DFT results

Calculations on a (100)-oriented surface of copper germanide (space group I4/mmm, #139) (d_slab = 3.7 Å) with r2SCAN+SOC yield a density of states within about 0.2 eV of the Fermi level of 0.346 states/eV per atom. Calculations on a (100)-oriented surface of intermetallic SrPtAuAl₅ (space group Imm2, #44) (d_slab = 10.3 Å) with MS0 yield a density of states within about 0.2 eV of the Fermi level of 0.408 states/eV per atom.